First-principles data

With r2SCAN+rVV10, we obtain for Ba4CdPb6 (space group No. 187) an E_form of -0.60 eV/atom.
Calculations on Au3TeI (space group No. 11) with r2SCAN+rVV10 yield a mean atomic volume of 30.2 Å^3/atom.
With r2SCAN, we obtain for AgHg2SbBr2 (space group No. 122) a conduction-band density of states effective mass of 0.13 m0, an effective electron mass mn* in the direction of lowest mass of 0.13 m0, a heaviest principal electron mass of 0.14 m0, an energy separation to the next conduction band at the CBM of 2.23 eV, a hole density-of-states effective mass of 1.18 m0 and an effective hole mass mh* along the direction of smallest mass of 1.07 m0.
Calculations on LiTbTe2 (space group No. 141) with r2SCAN+rVV10 yield a density of 6.05 g cm⁻³ and an energy above the convex hull of competing phases of 24 meV atom⁻¹.
With r2SCAN, we obtain for Zr8Ti2Sb7 (space group P-31m) a bulk modulus of elasticity of 117 GPa, an elastic shear modulus of 55 GPa and a modulus of elasticity in tension of 143 GPa.
With r2SCAN+rVV10, we obtain for Ge2(SH)2S3 (space group No. 2) a pressure dependence of the mean index of refraction d⟨n⟩/dP of 128.52 10⁻³ per GPa, a stress-optical constant C_max of 60.76 per TPa, a maximum M2 (longitudinal acoustic mode) of 247.2 10⁻¹⁵ s³/kg and a maximum Brillouin figure of merit n⁷p²/(ρv) of 2632 10⁻⁹ m² s/kg.
Calculations on CaCdPCl (space group P-3m1) with r2SCAN+rVV10 with independent particles and HSE06's gap, at 589 nm yield a birefringence Δn at 589 nm for a photon energy below the direct gap of 0.147 and a refractive index at 589 nm (for photon energies below the direct gap) of 2.70.
Calculations on NdTiTaO6 (space group Pna21) with HSE06 (remark: 4f levels left out) yield a calculated band gap of 4.72 eV.